Calculated properties

[RPA, on RPBE's structures] hexagonal Pd2SnSb (P-6m2), (10-10) slab, sites: 1: E_ads(O) from the RPA = 1.02 eV, E_ads^RPA(OH) = -0.15 eV, E_ads(O) − E_ads(OH) (RPA) = 1.17 eV
[RPA, on RPBE's structures] Ca3Pd2 (R-3), (10-11) surface, sites: 1: E_ads(O) from the RPA = -2.05 eV
[RPA, on RPBE's structures] hexagonal CaHg3 (P63/mmc), (0001) slab, sites: 1 (remark: relaxed again to a volume 11% larger than its try's): E_ads(O) from the RPA = -0.47 eV
[RPA, on RPBE's structures] Pt2GeBi3 (P21), (001) surface, sites: 1: E_ads(O) from the RPA = 0.67 eV, E_ads^RPA(OH) = 0.57 eV, E_ads(O) − E_ads(OH) (RPA) = 0.09 eV
[RPA, on RPBE's structures] orthorhombic ScRhSi (Pnma), (001) slab: E_ads(O) from the RPA = -2.51 eV
[RPA, on RPBE's structures] Ti8C4N3 (C2/m), (001) surface, sites: 1: E_ads(O) from the RPA = -3.18 eV
[RPA, on RPBE's structures] Mo3Se4 (R-3), (10-11) surface, sites: 1 (remark: relaxed again to a volume 10% larger than its try's): E_ads(O) from the RPA = 0.57 eV
[the study of adsorption in the RPA (on RPBE's orbitals and r2SCAN's structures)] B6As (R-3m), (01-12) surface, sites: 1: E_ads(O) from the RPA = 0.45 eV, E_ads(S) from the RPA = -1.51 eV, E_ads(O) − E_ads(S) (RPA) = 1.96 eV
[the study of adsorption in the RPA (on RPBE's orbitals and r2SCAN's structures)] B3 AlAs, (110) slab, sites: 1: E_ads(O) from the RPA = 0.04 eV, E_ads(S) from the RPA = -0.22 eV, E_ads(O) − E_ads(S) (RPA) = 0.26 eV
[RPA, on RPBE's structures] FeGe (C2/m), (100) surface, sites: 1: E_ads(O) from the RPA = 0.52 eV
[RPA, on RPBE's structures] Cu3Au-type VPt3, (111) slab, sites: 1: E_ads(O) from the RPA = -0.48 eV
[RPA, on RPBE's structures] hexagonal SmRh2Zn3 (P6/mmm), (0001) slab, sites: 1: E_ads(O) from the RPA = -0.78 eV